First-principles data

We ran vdW-DF-cx on NiCuZnAl (P4mm, tetragonal) and found that its electronic density of states near the Fermi level (within about 0.2 eV) is 0.337 states/eV per atom and its avg. Fermi velocity vF is 8.137 10⁵ m/s. We ran PBEsol on the ordered GeSe0.5Te0.5(010) surface (Cm, monoclinic) (10.1-Å-thick slab) and found that its ionization potential is 4.73 eV. We ran MACE-MPA-0 (machine-learned potential) on ordered Cs2SeTe1.5S0.5 (P1, triclinic) and found that its polycrystalline shear wave velocity is 1.043 km s⁻¹ and its θD from elastic constants is 97.01 K. We ran r²SCAN+rVV10 on a neutral O vacancy (6-fold site) in BaTa2O6 (P4/mmm) (36-atom cell, from the pure elements) and found that its defect formation energy is 6.36 eV. When a (101) film of PtSi (about 8 Å thick, with Ni for the outermost Pt) is calculated with PBEsol, the vacuum work function is 4.60 eV. When the (10-10) surface of Nb2Ru (P-3m1) (15.6 Å film) is calculated with AM05 (remark: doubtful: it includes the strain energy of another functional's geometry), the surface energy per unit area is 2.94 J m-2. When ordered Cd0.5Hg0.5S (R3m, rhombohedral) is calculated with Stillinger-Weber (force field), the volume per atom is 25.0 Å3/atom. We ran r2SCAN on Ba replacing K in KGeTe3 (P-1, triclinic) (site fraction 1/6) and found that its lattice parameter a is 7.372 Å, its lattice parameter b is 7.685 Å, its c lattice constant is 8.063 Å, its mean distance between the dopant and its 7 nearest neighbours is 3.671 Å and its volume change per atom is 0.256 %. When the Zr5Zn4Ga(110) surface (P4/mmm, tetragonal) (6.5-Å-thick slab) is calculated with PET-MAD-S 1.6 (machine-learned potential), the surface energy per unit area is 1.81 J m-2. We ran SOGGA on LaY3Ag2 (P4/mmm) and found that its electronic density of states near the Fermi level (within about 0.4 eV) is 1.088 states/eV per atom. When the Ta3WRu2(101) surface (P4/mmm, tetragonal) (12.0-Å-thick slab) is calculated with GAM, the electronic density of states near the Fermi level (within about 0.2 eV) is 0.835 states/eV per atom. When Ge2SbAsF10 (P1, triclinic) is calculated with vdW-DF3-opt2, the volume per atom is 15.9 Å3/atom. When the Hf3Pt2NiAl3(10-10) surface (P-62m, hexagonal) (18.3-Å-thick slab) is calculated with optPBE-vdW, the vacuum work function is 4.25 eV. When the (10-10) surface of GdPt2In (P63/mmc) (11.8 Å film) is calculated with PBEsol, the surface energy per unit area is 1.67 J m-2. We ran r2SCAN on HgSbTeI (Cm, monoclinic) and found that its lattice parameter a is 12.24 Å, its lattice parameter b is 4.285 Å and its c lattice constant is 5.611 Å. We ran MACE-MPA-0 (machine-learned potential) on the (001) surface of Bi2SO6 (C2/c) (7.8 Å film) and found that its surface energy per unit area is 0.45 J m-2. We ran r2SCAN on ordered BaAl1.5Ga0.5Se4 (Pm, monoclinic) and found that its volume per atom is 29.3 Å3/atom. We ran r2SCAN on MgAgCl3 (R-3, rhombohedral) and found that its lattice parameter a is 6.522 Å, its c lattice constant is 18.18 Å, its density is 3.549 g cm⁻³, its mean distance to the closest neighbouring atom is 2.527 Å and its minimum interatomic distance is 2.500 Å. We ran PBEsol on Cr substituting for Co in Co3Si (P63/mmc) (1 in 18) and found that its energy of substitution is 0.19 eV. When C49 TiSi2 is calculated with rev-vdW-DF2, the electronic density of states near the Fermi level (within about 0.2 eV) is 0.267 states/eV per atom. When a neutral Rh monovacancy in SrRh4P3 (P4/mmm, tetragonal) (32-atom supercell, elemental reference states) is calculated with r²SCAN-L (remark: doubtful: it includes the strain energy of another functional's geometry), the defect formation energy is 1.73 eV. We ran LDA on TiTe4 (P4/mcc, tetragonal) and found that its volume per atom is 27.8 Å3/atom. We ran LDA on the Sb5Se5S2(100) surface (C2/m, monoclinic) (19.7-Å-thick slab) (remark: doubtful: it includes the strain energy of another functional's geometry) and found that its surface energy per unit area is 0.42 J m-2. When La4Ga3Sn (Pmm2, orthorhombic) is calculated with r2SCAN, the lattice parameter a is 4.297 Å, the lattice parameter b is 4.673 Å and the c lattice constant is 11.66 Å.